wurtzite aluminum arsenide, neutral Al-on-As antisite defect, 72-atom simulation cell | DFT (r2SCAN) (remark: doubtful) | net spin moment of the cell: 0.500 μB | largest spin moment on one atom: 0.059 μB
Ga2NAs (R3m) | DFT (PBE) | density of states within about 0.2 eV of the Fermi level: 0.143 states/eV per atom